Computed values

Formula & Symmetry & Case & Method & Remark & Result \\
\hline
tetragonal Bi$_{2}$OS$_{2}$ & P4/nmm & bismuth vacancy, Wyckoff position 2c at (0.25, 0.25, 0.63) & r2SCAN+rVV10 with HSE06 band edges & further charges may be stable & transition level (+/3+) above E$_{v}$ 0.04 eV; transition level (+/3+) below E$_{c}$ 1.24 eV; transition level (−/+) above E$_{v}$ 0.59 eV; transition level (−/+) below E$_{c}$ 0.69 eV; transition level (3−/−) above E$_{v}$ 0.59 eV; transition level (3−/−) below E$_{c}$ 0.69 eV \\
α-Al$_{2}$O$_{3}$ & - & magnesium–germanium defect pair (Mg$_{Al}$–Ge$_{Al}$) & HSE06 & some electrons of Ge_Al–Mg_Al(-3) may be the host's own & triple acceptor level (3−/2−) above E$_{v}$ 8.07 eV; triple acceptor level (3−/2−) below E$_{c}$ 0.03 eV \\
α-Ge$_{3}$N$_{4}$ & - & carbon on the nitrogen site, site at 0 0 0.3, multiplicity 2, Wyckoff letter a & HSE06 & - & donor level (0/+) above E$_{v}$ 1.90 eV; donor ionization energy (0/+) 1.90 eV; acceptor ionization energy (−/0) 2.18 eV; acceptor level (−/0) below E$_{c}$ 1.61 eV \\
rhombohedral Ga$_{4}$AlSb$_{5}$ (gallium aluminum antimonide) & R3m & antimony vacancy, site at 0 0 0.25, multiplicity 3, Wyckoff letter a & HSE06 & - & transition level (−/+) above E$_{v}$ 0.47 eV; transition level (−/+) below E$_{c}$ 0.50 eV; double acceptor level (2−/−) above E$_{v}$ 0.49 eV; double acceptor level (2−/−) below E$_{c}$ 0.47 eV; triple acceptor level (3−/2−) above E$_{v}$ 0.51 eV; triple acceptor level (3−/2−) below E$_{c}$ 0.46 eV \\
PtN2 & Pa-3 & Pt vacancy & r2SCAN with HSE06 band edges & further charges may be stable & double acceptor level (2−/−) above E$_{v}$ 1.43 eV; double acceptor level (2−/−) below E$_{c}$ 1.01 eV; triple acceptor level (3−/2−) above E$_{v}$ 1.72 eV; triple acceptor level (3−/2−) below E$_{c}$ 0.73 eV; transition level (4−/3−) above E$_{v}$ 1.97 eV; transition level (4−/3−) below E$_{c}$ 0.48 eV \\
wolframite-type NbScO$_{4}$ & P2/c & fluorine on the oxygen site, Wyckoff position 4g (0.28, 0.39, 0.06) & HSE06 & - & donor level (0/+) above E$_{v}$ 4.34 eV; donor ionization energy (0/+) 0.87 eV \\
monoclinic HfO2 & P21/c & Sn on Hf's site next to interstitial F & r2SCAN & Sn_Hf–F_i(+1) can rearrange into a lower defect; Sn_Hf–F_i(+1) is lower with its parts further apart; Sn_Hf–F_i can rearrange into a lower defect & donor level (0/+) above E$_{v}$ -0.02 eV \\
NZP-type SrZr$_{4}$P$_{6}$O$_{24}$ & - & oxygen vacancy, Wyckoff site 18f, x = 0.0, y = 0.18, z = 0.09 & r2SCAN with HSE06 band edges & - & transition level (0/2+) above E$_{v}$ 3.19 eV; transition level (0/2+) below E$_{c}$ 3.23 eV; acceptor ionization energy (−/0) 5.65 eV; acceptor level (−/0) below E$_{c}$ 0.76 eV \\
cubic IrPS & P2$_{1}$3 & hydrogen interstitial & HSE06 & - & transition level (−/+) above E$_{v}$ 1.87 eV; transition level (−/+) below E$_{c}$ 0.84 eV \\
tetragonal AgBaSF & P4/nmm & nitrogen on the sulfur site & r2SCAN with HSE06 band edges & - & donor level (0/+) above E$_{v}$ 0.45 eV; donor ionization energy (0/+) 2.07 eV; acceptor ionization energy (−/0) 1.39 eV; acceptor level (−/0) below E$_{c}$ 1.14 eV \\
hexagonal La$_{2}$O$_{3}$ & - & vacancy–nitrogen defect pair (V$_{O}$–N$_{O}$) & HSE06 & N_O–v_O(+6) has rearranged away from the named sites; N_O–v_O(+6) may not be converged; a level of N_O–v_O may be missing & transition level (4+/6+) above E$_{v}$ 1.54 eV; transition level (4+/6+) below E$_{c}$ 3.77 eV \\
orthorhombic Bi$_{4}$Cu$_{4}$S$_{9}$ (bismuth copper sulfide) & Pnma & chlorine on the sulfur site, Wyckoff position 4c at (0.03, 0.25, 0.88) & r2SCAN with HSE06 band edges & - & transition level (−/+) above E$_{v}$ 1.40 eV; transition level (−/+) below E$_{c}$ 0.15 eV \\